{"compound": "TaNbO5", "space_group": "Pm", "system": "uniaxial [001] strain of +1%", "method": "PET-OMat-S (machine-learned potential)", "energy difference ΔE with respect to the unstrained lattice [meV atom⁻¹]": -0.082, "σ (uniaxial, tension positive) [GPa]": -0.038}
{"compound": "scandium monotelluride", "space_group": "P6_3/mmc", "system": "uniaxial [11-20] strain of -1.5%", "method": "PET-OMAD-S (machine-learned potential)", "energy difference ΔE with respect to the unstrained lattice [meV atom⁻¹]": 0.854, "σ (uniaxial, tension positive) [GPa]": -0.779}
{"compound": "CPb3", "space_group": "P-4m2", "system": "+1% isotropic strain within the (001) plane", "method": "GGA-PBE", "remark": "doubtful", "energy difference ΔE with respect to the unstrained lattice [meV atom⁻¹]": 1.136}
{"compound": "ordered Zn0.5Hg0.5S0.5Se0.5", "space_group": "Pmm2", "system": "(001) in-plane biaxial strain of +3%, no out-of-plane cell relaxation", "method": "GGA-PBEsol", "energy difference ΔE with respect to the unstrained lattice [meV atom⁻¹]": 16.05, "average in-plane stress (tensile positive) [GPa]": 3.470}
{"compound": "4H-silicon carbide", "space_group": "P6_3mc", "system": "+1% isotropic strain within the (11-20) plane", "method": "MACE-MPA-0 (machine-learned potential)", "energy difference ΔE with respect to the unstrained lattice [meV atom⁻¹]": 3.373, "average in-plane stress (tensile positive) [GPa]": 5.049}
{"compound": "GeZrO4", "space_group": "Cmmm", "system": "uniaxial [010] strain of +1%", "method": "GGA-PBEsol", "energy difference ΔE with respect to the unstrained lattice [meV atom⁻¹]": 1.391, "σ (uniaxial, tension positive) [GPa]": 4.428}
{"compound": "Ba2NbZrO6", "space_group": "P4/mmm", "system": "shear strain of +4.5% between the [110] and [001] directions", "method": "PET-MAD-S 1.6 (machine-learned potential)", "energy difference ΔE with respect to the unstrained lattice [meV atom⁻¹]": 7.951, "shearing stress (τ) [GPa]": 3.905}
{"compound": "γ-iron orthosilicate", "space_group": "Fd-3m", "system": "-1.5% isotropic strain within the (001) plane", "method": "PET-OMat-S (machine-learned potential)", "energy difference ΔE with respect to the unstrained lattice [meV atom⁻¹]": 3.811, "average in-plane stress (tensile positive) [GPa]": -4.234}
{"compound": "KCdSb", "space_group": "P4/nmm", "system": "+1% isotropic strain within the (001) plane", "method": "PET-OMat-S (machine-learned potential)", "energy difference ΔE with respect to the unstrained lattice [meV atom⁻¹]": 0.866, "average in-plane stress (tensile positive) [GPa]": 0.401}
{"compound": "Ge3Si3N8", "space_group": "Pm", "system": "-1.5% uniaxial strain along [100]", "method": "CHGNet 0.3.0 (machine-learned potential)", "energy difference ΔE with respect to the unstrained lattice [meV atom⁻¹]": 1.229, "σ (uniaxial, tension positive) [GPa]": -2.197}
{"compound": "strontium zirconate", "space_group": "Pnma", "system": "uniaxial [010] strain of -3%", "method": "r²SCAN", "energy difference ΔE with respect to the unstrained lattice [meV atom⁻¹]": 10.35, "σ (uniaxial, tension positive) [GPa]": -7.927}
{"compound": "RuCo2NiSi8", "space_group": "Cm", "system": "shear strain of +2.25% between the [010] and [001] directions", "method": "MACE-MPA-0 (machine-learned potential)", "energy difference ΔE with respect to the unstrained lattice [meV atom⁻¹]": 1.156, "shearing stress (τ) [GPa]": 1.210}